At the PBEsol level, Ta2Zn in Fmmm, orthorhombic (-1% uniaxial strain along [010]) shows a DOS near EF (about ±0.2 eV) of 0.795 states/eV per atom, an avg. Fermi velocity vF of 4.525 10⁵ m/s, a strain energy of 0.892 meV/atom and a uniaxial stress (tension positive) of -1.724 GPa.
According to r2SCAN, NiAs-type AlAs in P63/mmc (+2% uniaxial strain along [0001]) has a DOS near EF (about ±0.2 eV) of 0.194 states/eV per atom, an avg. Fermi velocity vF of 6.219 10⁵ m/s and a uniaxial stress (tension positive) of 2.221 GPa.
According to r2SCAN, PbSnZnSe3 in I4mm, tetragonal (at 2 GPa) (remark: doubtful: the average over energy may be far from the value at the Fermi level itself, and can even change the other way) has a DOS near EF (about ±0.2 eV) of 0.095 states/eV per atom.
According to PBEsol, CoIn8 in P-62m has a DOS near EF (about ±0.2 eV) of 0.438 states/eV per atom.
At the rev-vdW-DF2 level, MnNiSeS in Pmm2, orthorhombic (+2% uniaxial strain along [010], other dimensions held) shows a DOS near EF (about ±0.2 eV) of 0.620 states/eV per atom, an avg. Fermi velocity vF of 2.780 10⁵ m/s, a strain energy of 3.051 meV/atom and a uniaxial stress (tension positive) of 2.907 GPa.
At the LDA level, Ti6NiBi2 in P-62m, hexagonal shows a DOS near EF (about ±0.2 eV) of 0.926 states/eV per atom.
At the PBEsol level, Ta2FeIr3 in Cmmm, orthorhombic (on the lattice of V2FeIr3) shows a DOS near EF (about ±0.2 eV) of 0.434 states/eV per atom, a G_VRH of 223.5 GPa, a polycrystalline Young's modulus (Hill) of 582.4 GPa, a Poisson's ratio (Voigt–Reuss–Hill average) of 0.303, a longitudinal sound velocity vl (polycrystalline) of 6.113 km s⁻¹ and a S-wave velocity of the polycrystalline material of 3.251 km s⁻¹.
According to r2SCAN-L, Sn4Pb in P-3m1, trigonal has a DOS near EF (about ±0.2 eV) of 0.541 states/eV per atom.
According to AM05, L12 TiPd3 in Pm-3m, cubic (-3% biaxial strain in the (111) plane) has a DOS near EF (about ±0.2 eV) of 0.546 states/eV per atom and an avg. Fermi velocity vF of 2.168 10⁵ m/s.
At the PBEsol level, Ca4Mn3Zn in Pmm2, orthorhombic shows a DOS near EF (about ±0.2 eV) of 0.977 states/eV per atom, a spin polarization P close to the Fermi level of -51.79 % and a largest single-site spin moment (m_max) of 3.515 μB.
According to r2SCAN, InSbSeTe2 in C2 has a DOS near EF (about ±0.2 eV) of 0.088 states/eV per atom.
At the HSE12s level, CeIrAl4Sn2 in P4/mmm (remark: doubtful: the average over energy may be far from the value at the Fermi level itself, and can even change the other way) shows a DOS near EF (about ±0.2 eV) of 0.335 states/eV per atom.
According to WC, YPd2Al in P63/mmc, hexagonal has a DOS near EF (about ±0.2 eV) of 0.569 states/eV per atom.
According to PBEsol, Hf4N3 in C2/m, monoclinic has a DOS near EF (about ±0.2 eV) of 0.337 states/eV per atom, a G_VRH of 126.5 GPa, a polycrystalline Young's modulus (Hill) of 321.4 GPa, a Poisson's ratio (Voigt–Reuss–Hill average) of 0.270, a longitudinal sound velocity vl (polycrystalline) of 5.393 km s⁻¹ and a S-wave velocity of the polycrystalline material of 3.027 km s⁻¹.
According to vdW-DF-cx, TaNbW2 in Pmmm has a DOS near EF (about ±0.2 eV) of 0.687 states/eV per atom and an avg. Fermi velocity vF of 6.844 10⁵ m/s.
At the PBEsol level, Cd2Ga2O5 in R3m, rhombohedral (on the lattice of Cd2In2O5) shows a DOS near EF (about ±0.2 eV) of 0.384 states/eV per atom.
At the PBEsol level, MoAu3Te4 in P-43m, cubic shows a DOS near EF (about ±0.2 eV) of 0.770 states/eV per atom, a spin polarization P close to the Fermi level of 39.88 % and a largest single-site spin moment (m_max) of 0.594 μB.
According to LAK, ordered HgS0.25Se0.25Te0.5 in C2/m, monoclinic has a DOS near EF (about ±0.2 eV) of 0.531 states/eV per atom.
According to PBEsol, TiCoSi in P-62m, hexagonal (+1.5% shear strain between [11-20] and [0001]) has a DOS near EF (about ±0.2 eV) of 0.723 states/eV per atom, a strain energy of 1.182 meV/atom and a shearing stress (τ) of 2.014 GPa.
At the r2SCAN level, Sr3PtIn3Sn2 in P-62m, hexagonal (-0.5% uniaxial strain along [0001]) shows a DOS near EF (about ±0.2 eV) of 0.372 states/eV per atom.
According to HISS, Ti2Fe2Ir2SnAl in P-4m2, tetragonal (-3% uniaxial strain along [110]) has a DOS near EF (about ±0.2 eV) of 0.104 states/eV per atom and a spin polarization P close to the Fermi level of 95.88 %.
At the PBEsol level, MnCrAl6 in P4/mmm, tetragonal shows a DOS near EF (about ±0.2 eV) of 0.288 states/eV per atom, a spin polarization P close to the Fermi level of 61.92 %, a largest single-site spin moment (m_max) of 1.619 μB, a magneto-crystalline anisotropy energy per atom (positive values indicate an easy axis) of -0.006 meV/atom, a K_MCA (> 0 for an easy axis) of -0.071 MJ/m³ and an atomic orbital magnetic moment (most magnetic element) of 0.010 μB.
According to PBEsol, NbCo2NiSi5 in P3m1, trigonal (+0.5% uniaxial strain along [1-100]) has a DOS near EF (about ±0.2 eV) of 0.238 states/eV per atom, a strain energy of 0.180 meV/atom and a uniaxial stress (tension positive) of 1.055 GPa.
According to rev-vdW-DF2, 1T-TiSe2 in P-3m1 (+1.5% uniaxial strain along [1-100]) has a DOS near EF (about ±0.2 eV) of 0.337 states/eV per atom, an avg. Fermi velocity vF of 3.603 10⁵ m/s, a strain energy of 1.318 meV/atom and a uniaxial stress (tension positive) of 1.496 GPa.
At the HSE06 level, Y2Pd3ZnSi4 in P-4m2 (+2% biaxial strain in the (001) plane, other dimensions held) shows a DOS near EF (about ±0.2 eV) of 0.246 states/eV per atom, a strain energy of 10.78 meV/atom and a mean in-plane normal stress in the tension-positive convention of 4.881 GPa.
At the mBEEF level, GaBi (gallium bismuthide) in P2/m, monoclinic shows a DOS near EF (about ±0.2 eV) of 0.451 states/eV per atom and an avg. Fermi velocity vF of 10.97 10⁵ m/s.
At the PBEsol level, U2Fe2Ga in P4/mbm, tetragonal shows a DOS near EF (about ±0.2 eV) of 1.188 states/eV per atom, a G_VRH of 44.82 GPa, a polycrystalline Young's modulus (Hill) of 123.7 GPa, a single-crystal elastic constant C11 of 200.7 GPa, a single-crystal elastic constant C12 of 165.7 GPa and a single-crystal elastic constant C13 of 137.1 GPa.
At the EV93 level, Fe6GaGe in P-6m2, hexagonal (-3% biaxial strain in the (0001) plane) shows a DOS near EF (about ±0.2 eV) of 0.568 states/eV per atom, a spin polarization P close to the Fermi level of -33.42 % and a largest single-site spin moment (m_max) of 2.286 μB.
At the rVV10 level, Ta2MoSe4Te2 in P3m1, trigonal (+4.5% biaxial strain in the (0001) plane) shows a DOS near EF (about ±0.2 eV) of 0.754 states/eV per atom, a strain energy of 46.67 meV/atom and a mean in-plane normal stress in the tension-positive convention of 6.192 GPa.
At the TASK level, HfTiNbSn in P4mm shows a DOS near EF (about ±0.2 eV) of 0.578 states/eV per atom and an avg. Fermi velocity vF of 4.320 10⁵ m/s.
According to r2SCAN, Fe5Ge in P-3m1 has a DOS near EF (about ±0.2 eV) of 0.587 states/eV per atom, a spin polarization P close to the Fermi level of -45.46 % and a largest single-site spin moment (m_max) of 2.741 μB.
At the MS1 level, TiNbCo5Pt in Pmm2, orthorhombic (remark: doubtful: the cells may be in different spin or electronic states, so their differences needn't come from the stated change) shows a DOS near EF (about ±0.2 eV) of 0.573 states/eV per atom.